First-principles data

At the DFT-PBE level, the (100) surface of TiPd2Ag [Pmmn] (9.2 Å film) shows a density of states within about 0.2 eV of the Fermi level of 0.684 states/eV per atom.

At the r2SCAN+rVV10 level, a (010) slab of orthorhombic Sn8AuPd [No. 21] (slab thickness = 11.5 Å) shows a density of states within about 0.2 eV of the Fermi level of 0.414 states/eV per atom.

At the optB86b-vdW level, a (100) slab of monoclinic WVSi4 [No. 12] (slab thickness = 15.7 Å) shows a density of states within about 0.2 eV of the Fermi level of 0.578 states/eV per atom.

At the DFT (LDA) level, a (010) slab of orthorhombic TiZrSi2 [No. 26] (slab thickness = 5.1 Å) shows a density of states within about 0.2 eV of the Fermi level of 1.169 states/eV per atom.

At the DFT-PBEsol level, a (10-10) slab of trigonal FeMn3Te4 [No. 164] (slab thickness = 3.5 Å) shows a density of states within about 0.2 eV of the Fermi level of 0.796 states/eV per atom, a spin polarisation near the Fermi level of -19.05 % and a largest spin moment on one atom of 3.707 μB.

According to DFT-PBEsol, a (100) slab of monoclinic BiAuTe4 [No. 10] (slab thickness = 5.9 Å) has a density of states within about 0.2 eV of the Fermi level of 0.788 states/eV per atom.

According to DFT-PBEsol, the (11-20) surface of NiCuAl [P3m1] (6.6 Å film) has a density of states within about 0.2 eV of the Fermi level of 0.790 states/eV per atom.

According to DFT-PBE, a (110) slab of tetragonal chromium disilicide (CrSi2) [No. 139] (slab thickness = 13.1 Å) (remark: doubtful) has a density of states within about 0.2 eV of the Fermi level of 0.580 states/eV per atom.

At the DFT-r2SCAN level, a (100) slab of orthorhombic AlMgB4 [No. 71] (slab thickness = 4.6 Å) shows a density of states within about 0.2 eV of the Fermi level of 0.338 states/eV per atom.

At the DFT-r2SCAN level, the (010) surface of VWCo2Si2 [Pmc21] (20.4 Å film) shows a density of states within about 0.2 eV of the Fermi level of 0.783 states/eV per atom.

At the PBE+D3(BJ) level, monoclinic ReMoS4 [No. 8] shows a density of states within about 0.2 eV of the Fermi level of 0.446 states/eV per atom.

According to DFT-r2SCAN, orthorhombic RuTiO4 [No. 65] has a density of states within about 0.2 eV of the Fermi level of 0.388 states/eV per atom, a spin polarisation near the Fermi level of -89.80 % and a largest spin moment on one atom of 1.142 μB.

According to DFT (LDA), a sheet of HfTiS2Se2 [P2/m] (3 layers) has a density of states within about 0.2 eV of the Fermi level of 0.129 states/eV per atom.

At the DFT-PBE level, a (11-20) slab of rhombohedral FeNi [No. 166] (slab thickness = 7.5 Å) shows a density of states within about 0.2 eV of the Fermi level of 1.104 states/eV per atom, a spin polarisation near the Fermi level of -62.11 % and a largest spin moment on one atom of 2.967 μB.

At the DFT-r2SCAN level, tetragonal Pb2Pd [No. 140] shows a density of states within about 0.2 eV of the Fermi level of 0.497 states/eV per atom.

At the DFT-r2SCAN level, the (110) surface of TiRuNiAl [P4mm] (10.7 Å film) shows a density of states within about 0.2 eV of the Fermi level of 0.410 states/eV per atom.